ωB97M-V without VV10//ωB97X-D3(BJ) predicts that gaseous RuF(CO)2 (name: dicarbonylfluororuthenium) has a net dipole moment of 1.97 D.

ωB97X-D3(BJ) predicts that gaseous Si(OH)3(N(CH3)2) has a net dipole moment of 0.92 D.

ωB97X-D3(BJ) predicts that gaseous OsO2(SiH3O)2 has a net dipole moment of 1.97 D.

PBE0-D3(BJ) gives gaseous PHCl2 a magnitude of the dipole moment of 1.16 D, a HOMO eigenvalue of -7.85 eV, a calculated HOMO-LUMO energy gap of 6.46 eV, a ZPE of 32.0 kJ mol⁻¹, a standard entropy S° at 298 K of 290 J/(mol K) and a harmonic wavenumber of the strongest infrared band of 516 1/cm.

PBE0-D3(BJ) predicts that gaseous VO(NEtMe)3 has a magnitude of the dipole moment of 2.90 D, a HOMO eigenvalue of -5.67 eV, a calculated HOMO-LUMO energy gap of 4.74 eV, a ZPE of 879.9 kJ mol⁻¹, a standard entropy S° at 298 K of 596 J/(mol K) and a harmonic wavenumber of the strongest infrared band of 2988 1/cm.

scalar-relativistic r²SCAN gives a pair of neutral In and Hg atoms in vacuum (positive sign corresponds to δ+ on Hg, lowest electronic state obtained) a dipole moment μ at an interatomic distance of 2.6 Å of 0.22 D and a dipole moment μ at an interatomic distance of 2.8 Å of 0.22 D.

ωB97X-D3(BJ) gives gaseous Pt(SiH2Cl)Cl3(CO) (remark: a species has a lower, rearranged form) a net dipole moment of 1.28 D.

scalar-relativistic r²SCAN gives a pair of neutral K and Nb atoms in vacuum (positive sign corresponds to δ+ on Nb, lowest electronic state obtained) a dipole moment μ at an interatomic distance of 0.25 Å of 1.94 D, a dipole moment μ at an interatomic distance of 0.3 Å of 0.49 D, a dipole moment μ at an interatomic distance of 0.35 Å of 0.42 D, a dipole moment μ at an interatomic distance of 0.4 Å of 1.15 D, a dipole moment μ at an interatomic distance of 0.45 Å of 0.78 D and a dipole moment μ at an interatomic distance of 0.5 Å of 0.62 D.

ωB97X-D3(BJ) predicts that gaseous IrH3(PF3)3 has a net dipole moment of 1.16 D.

scalar-relativistic r²SCAN predicts that an isolated pair of neutral Br and Hg atoms (lowest electronic state found, positive if the Hg end is positive) has a dipole moment μ at an interatomic distance of 2.4 Å of 2.05 D.

ωB97X-D3(BJ) gives gaseous RuH(C6H6)I a net dipole moment of 6.43 D.

ωB97M-V without VV10//ωB97X-D3(BJ) gives gaseous InCl2Br (name: bromodichloroindium) a net dipole moment of 0.50 D.

ωB97X-D3(BJ) predicts that gaseous GaF2I has a net dipole moment of 2.10 D.

ωB97M-V without VV10//ωB97X-D3(BJ) predicts that gaseous InMe(tBu) (name: (tert-butyl)(methyl)indium) has a net dipole moment of 0.26 D.

PBE0-D3(BJ) gives gaseous Sn(NMe2) a magnitude of the dipole moment of 0.93 D, a HOMO eigenvalue of -4.43 eV, a calculated HOMO-LUMO energy gap of 2.36 eV, a ZPE of 213.2 kJ mol⁻¹, a standard entropy S° at 298 K of 325 J/(mol K) and a harmonic wavenumber of the strongest infrared band of 2979 1/cm.

PBE0-D3(BJ) gives gaseous TeH(NiPr2) a magnitude of the dipole moment of 1.19 D, a HOMO eigenvalue of -6.15 eV, a calculated HOMO-LUMO energy gap of 5.51 eV, a ZPE of 527.7 kJ mol⁻¹, a standard entropy S° at 298 K of 438 J/(mol K) and a harmonic wavenumber of the strongest infrared band of 2043 1/cm.

PBE0-D3(BJ) gives gaseous Mo(C4H6)(CO)4 (C4H6: butadiene) a magnitude of the dipole moment of 3.67 D, a HOMO eigenvalue of -6.33 eV, a calculated HOMO-LUMO energy gap of 4.28 eV, a ZPE of 320.4 kJ mol⁻¹, a standard entropy S° at 298 K of 487 J/(mol K) and a harmonic wavenumber of the strongest infrared band of 2049 1/cm.

PBE0-D3(BJ) predicts that gaseous ZnMe(OH) has a magnitude of the dipole moment of 1.83 D, a HOMO eigenvalue of -8.07 eV, a calculated HOMO-LUMO energy gap of 7.42 eV, a ZPE of 126.5 kJ mol⁻¹, a standard entropy S° at 298 K of 308 J/(mol K) and a harmonic wavenumber of the strongest infrared band of 691 1/cm.

ωB97M-V without VV10//ωB97X-D3(BJ) gives gaseous Ge(NCO)4 (name: tetrakis(isocyanato)germane) a net dipole moment of 0.03 D.

scalar-relativistic r²SCAN predicts that a pair of neutral C and Tc atoms in vacuum (positive sign corresponds to δ+ on Tc, lowest electronic state obtained) has a dipole moment μ at an interatomic distance of 1 Å of 2.45 D, a dipole moment μ at an interatomic distance of 1.1 Å of 2.63 D, a dipole moment μ at an interatomic distance of 1.2 Å of 2.79 D, a dipole moment μ at an interatomic distance of 1.3 Å of 1.05 D and a dipole moment μ at an interatomic distance of 1.4 Å of 1.63 D.

PBE0-D3(BJ) gives gaseous CH2 a magnitude of the dipole moment of 0.60 D, a HOMO eigenvalue of -7.19 eV, a calculated HOMO-LUMO energy gap of 5.27 eV, a ZPE of 45.4 kJ mol⁻¹, a standard entropy S° at 298 K of 195 J/(mol K) and a harmonic wavenumber of the strongest infrared band of 1053 1/cm.

scalar-relativistic r²SCAN gives a pair of neutral N and Cd atoms in vacuum (positive sign corresponds to δ+ on Cd, lowest electronic state obtained) a dipole moment μ at an interatomic distance of 1.6 Å of 3.57 D, a dipole moment μ at an interatomic distance of 1.8 Å of 0.82 D, a dipole moment μ at an interatomic distance of 2 Å of 1.08 D and a dipole moment μ at an interatomic distance of 2.2 Å of 1.19 D.

PBE0-D3(BJ) predicts that gaseous Hf(NMe2)3(OMe) has a magnitude of the dipole moment of 0.44 D, a HOMO eigenvalue of -5.86 eV, a calculated HOMO-LUMO energy gap of 5.56 eV, a ZPE of 747.3 kJ mol⁻¹, a standard entropy S° at 298 K of 610 J/(mol K) and a harmonic wavenumber of the strongest infrared band of 2964 1/cm.

PBE0-D3(BJ) predicts that gaseous TeCl2 has a magnitude of the dipole moment of 1.80 D, a HOMO eigenvalue of -6.65 eV, a calculated HOMO-LUMO energy gap of 3.97 eV, a ZPE of 5.4 kJ mol⁻¹, a standard entropy S° at 298 K of 304 J/(mol K) and a harmonic wavenumber of the strongest infrared band of 374 1/cm.

ωB97M-V without VV10//ωB97X-D3(BJ) gives gaseous RuCl2(NH2) (name: amidodichlororuthenium) a net dipole moment of 4.19 D.

rev-vdW-DF2 predicts that gaseous GaI3, the monomer of Ga2I6 (from the crystal with space group P21/c, 2 formula units per primitive cell) has a permanent electric dipole moment (μ) of 0.00 D and a lowest harmonic frequency ω$_{min}$ of 57 1/cm.

PBE0-D3(BJ) predicts that gaseous Al(iPr)Cl2 has a magnitude of the dipole moment of 2.22 D, a HOMO eigenvalue of -7.92 eV, a calculated HOMO-LUMO energy gap of 6.88 eV, a ZPE of 252.8 kJ mol⁻¹, a standard entropy S° at 298 K of 397 J/(mol K) and a harmonic wavenumber of the strongest infrared band of 590 1/cm.

scalar-relativistic r²SCAN predicts that a pair of neutral Al and Br atoms in vacuum (positive sign corresponds to δ+ on Br, lowest electronic state obtained) has a dipole moment μ at an interatomic distance of 1.8 Å of 1.44 D and a dipole moment μ at an interatomic distance of 2 Å of 0.42 D.

ωB97X-D3(BJ) predicts that gaseous Co(NH2)2(CO)3 has a net dipole moment of 2.41 D.

scalar-relativistic r²SCAN predicts that a pair of neutral Hf and Os atoms in vacuum (positive sign corresponds to δ+ on Os, lowest electronic state obtained) has a dipole moment μ at an interatomic distance of 0.45 Å of 0.27 D, a dipole moment μ at an interatomic distance of 0.5 Å of -1.08 D, a dipole moment μ at an interatomic distance of 0.6 Å of -0.53 D, a dipole moment μ at an interatomic distance of 0.7 Å of -4.99 D, a dipole moment μ at an interatomic distance of 0.8 Å of -3.75 D and a dipole moment μ at an interatomic distance of 0.9 Å of -0.95 D.

ωB97M-V without VV10//ωB97X-D3(BJ) predicts that gaseous WO(NMe2) (name: (dimethylamido)oxotungsten) has a net dipole moment of 4.76 D.

scalar-relativistic r²SCAN predicts that an isolated pair of neutral Ag and Au atoms (lowest electronic state found, positive if the Au end is positive) has a dipole moment μ at an interatomic distance of 1.5 Å of 0.45 D, a dipole moment μ at an interatomic distance of 1.6 Å of -0.24 D, a dipole moment μ at an interatomic distance of 1.8 Å of -1.19 D, a dipole moment μ at an interatomic distance of 2 Å of -1.71 D, a dipole moment μ at an interatomic distance of 2.2 Å of -2.09 D and a dipole moment μ at an interatomic distance of 2.4 Å of -2.43 D.